amorphous GaNbO4 on GaN; r²SCAN with hybrid band edges (remark: a learned potential made the glass); ΔEv (barrier for holes from GaN into GaNbO4): 1.312 eV
AlInAs2(100) [P-4m2] [zincblende (110)]/Ge(110) [Fd-3m]; HSE (remark: not checked against measurements); valence band offset of AlInAs2 with respect to Ge: -0.76 eV; conduction band offset of AlInAs2 with respect to Ge: -0.06 eV
interface of InAlAs (In fraction 0.75) with InP on a (001) InP substrate; HSE06 + spin-orbit coupling; conduction band offset of InP with respect to In0.75Al0.25As: 0.122 eV; valence band offset of In0.75Al0.25As with respect to InP: 0.384 eV; theoretical Eg(In0.75Al0.25As): 0.878 eV; theoretical Eg(InP): 1.384 eV
crystalline HfTiC2/amorphous HfO2, with 7 O/nm² at the interface; r²SCAN (remark: a learned potential made the glass; this method failed its lab check); gate electrode EWF: 3.723 eV
MgF2(100) [P42/mnm] with a La2BiO2(103) [I4/mmm] overlayer; r²SCAN+rVV10 (remark: this method failed a lab check: work of separation); ideal work of separation: 0.89 J m-2
interface of Si0.375Ge0.53125Sn0.09375 with GeSn (Sn fraction 0.03125) on a (001) Ge substrate; HSE06 + spin-orbit coupling; conduction band offset of Ge0.96875Sn0.03125 with respect to Si0.375Ge0.53125Sn0.09375: 0.037 eV; valence band offset of Si0.375Ge0.53125Sn0.09375 with respect to Ge0.96875Sn0.03125: -0.206 eV; theoretical Eg(Si0.375Ge0.53125Sn0.09375): 0.783 eV; theoretical Eg(Ge0.96875Sn0.03125): 0.614 eV
crystalline W3Rh on amorphous HfO2 with 2 O/nm² between them; r²SCAN with HSE06 band edges (remark: a learned potential made the glass; doubtful); ΦBp: 3.64 eV
Ca3VN3(010) [Cmcm] with a Cu(111) [Fm-3m] overlayer; r²SCAN+rVV10; minimum interfacial distance: 2.08 Å; potential step due to the interface dipole: 2.83 eV